PBEsol gives Ca2La4Pd3Pt3 (space group I4/mmm) a longitudinal sound velocity vl (polycrystalline) of 3.391 km/s, a S-wave velocity of the polycrystalline material of 1.624 km/s and a θD from elastic constants of 191.9 K. r2SCAN predicts that chalcopyrite ZnSiN2 (ε_biax = +3% in the (110) plane) (remark: without LO-TO splitting) has a maximum zone-center phonon frequency (no LO-TO splitting) of 853 cm^-1. Stillinger-Weber (force field) predicts that Cd4ZnS4Se (space group R3m) has a frequency of the lowest Γ-point optical mode (negative values denote imaginary frequencies) of 51.88 cm^-1. HSEsol predicts that the V-Rh-Ga compound VRh3Ga2 (space group P4/mmm) has a calculated VBM–CBM gap of 0.0 eV. HISS predicts that Sn5Ge2Si3 (space group Imm2) (ε_biax = -1.6% in the (100) plane) has a volume of 27 Å³/atom. r2SCAN+D3(BJ) predicts that orthorhombic YInO3 (ε_biax = +1.6% in the (010) plane) has a frequency of the lowest Γ-point optical mode (negative values denote imaginary frequencies) of -50.13 cm^-1, a mean electronic dielectric constant ε∞ of 4.252 and an orientationally averaged refractive index in the long-wavelength limit of 2.062. optPBE-vdW predicts that calcium lead tin telluride (CaPb2SnTe4) (space group P2/m) (remark: doubtful) has a CBM effective mass of 0.14 m₀. r2SCAN predicts that the Pd-Tl compound Pd5Tl (space group Cmmm) has an E_f of -0.2 eV atom⁻¹.